Na2TaNbO6 (Fm-3m)
functional: PBE
effective mass of electrons: 0.41 m_0

ThCu2 (P6/mmm)
functional: PET-OMat-S (machine-learned potential)
GH: 25.26 GPa
E_VRH: 69.58 GPa
elastic constant C11: 149.0 GPa
elastic constant C12: 89.72 GPa
elastic constant C13: 73.74 GPa
elastic constant C33: 103.4 GPa

Sn2PbSi (P-4m2)
functional: PBEsol
remark: without LO-TO splitting
highest phonon wavenumber at q = 0 (without LO–TO splitting): 301 cm⁻¹

TaMnPtAl (F-43m)
functional: RPBE
atomic volume: 15.1 Å³ per atom

NbS2, sheet
functional: MACE-MPA-0 (machine-learned potential)
lowest Γ-point phonon frequency excluding acoustic modes (imaginary reported as negative): 182.5 cm⁻¹

As4SeS (P-3m1)
functional: rev-vdW-DF2
mass density: 5.251 g/cm³
average nearest-neighbour interatomic distance: 2.580 angstrom
a: 3.706 angstrom
c-axis length: 21.84 angstrom
average As-site bond length (6 nearest neighbors): 2.799 angstrom

Ca2Bi2O5 (P21/c)
functional: PBE
average Ca-site bond length (5 nearest neighbors): 2.451 angstrom

yttrium monoaluminate (YAlO3) (R-3c)
functional: PBE
remark: doubtful: the cell is unstable against strain in DFT
elastic constant C11: 250.8 GPa
elastic constant C12: 264.6 GPa
elastic constant C13: 84.74 GPa
elastic constant C33: 348.7 GPa
elastic constant C44: 110.9 GPa

wurtzite cadmium(II) telluride (P63mc), +1% biaxial strain in (0001), no Poisson relaxation
functional: SevenNet-0 (machine-learned potential)
energy difference ΔE with respect to the unstrained lattice: 1.736 meV/atom
⟨σ∥⟩ (tension positive): 0.748 GPa

Cd2STe (P-4m2)
functional: PET-OMat-S (machine-learned potential)
atomic volume: 31.0 Å³ per atom

Sc3Ta3Al2N2 (Amm2), +3% uniaxial strain along [100], other dimensions held
functional: PBEsol
D(E) averaged from about 0.2 eV below to about 0.2 eV above EF: 0.621 states/eV per atom
energy difference ΔE with respect to the unstrained lattice: 10.79 meV/atom
stress along the uniaxial loading direction (positive for tension): 7.343 GPa

MnP-type FeAs (Pnma), +1.5% biaxial strain in the (001) plane
functional: PBEsol
highest spin moment of any atom: 0.993 μB
⟨σ∥⟩ (tension positive): 4.320 GPa
expt.: unstrained FeAs (MnP type, Pnma): ordered moment 0.51 μB (for Fe, double helix)

half-Heusler ScNiBi
functional: CHGNet 0.3.0 (machine-learned potential)
GH: 13.42 GPa
E_VRH: 38.36 GPa
elastic constant C11: 114.5 GPa
elastic constant C12: 77.86 GPa
elastic constant C44: 10.88 GPa
VRH Poisson's ratio: 0.429

AuTlO2 (R-3m)
functional: PBE+D3(BJ)
D(E) averaged from about 0.2 eV below to about 0.2 eV above EF: 0.339 states/eV per atom
mean Fermi velocity ⟨vF⟩: 3.299 10⁵ m/s

Zr3SnS8, sheet
functional: PBEsol
formation energy: -1.25 eV/atom

BaSrZrTiO6 (F-43m)
functional: MACE-MPA-0 (machine-learned potential)
lowest Γ-point phonon frequency excluding acoustic modes (imaginary reported as negative): -73.52 cm⁻¹